Computed values

[rev-vdW-DF2//r²SCAN+rVV10] bare (0001) face of ruthenium, (ethylcyclopentadienyl)(pyrrolyl)ruthenium adsorbed on a full inhibitor layer of acetic acid (bound by AcOH → C2H3O2* + ½ H2; 7.6 per nm²), simulation cell cross-section 1.57 nm² (remark: not checked against measurements): energy of molecular adsorption, with negative values meaning bound = -0.46 eV
[r²SCAN+rVV10] TiN(111), with a full layer of O in the places of the next N, and H on one O in three, tetrakis(dimethylamido)hafnium adsorbed, 0.93 nm² cell (remark: not checked against measurements; a lower, reacted state exists): energy of molecular adsorption, with negative values meaning bound = -0.66 eV
[r²SCAN+rVV10] a-Al2O3 (7.2 OH/nm²), MoO2Cl2 adsorbed on a full inhibitor layer of benzotriazole (bound by benzotriazole + OH* → C6H4N3* + H2O; 3.6 per nm²), less one molecule per cell,, simulation cell cross-section 1.11 nm² (remark: not checked against measurements; includes a rearrangement of the surface; one patch of a glass that a learned potential made; the slab has a lower form): energy of molecular adsorption, with negative values meaning bound = -1.33 eV
[r²SCAN+rVV10] a-SiO2 with a Si-CH3 coverage of 4.1 nm⁻², aniline adsorbed, simulation cell cross-section 1.45 nm² (remark: not checked against measurements; one patch of a glass that a learned potential made; the slab may have a lower form): energy of molecular adsorption, with negative values meaning bound = -0.83 eV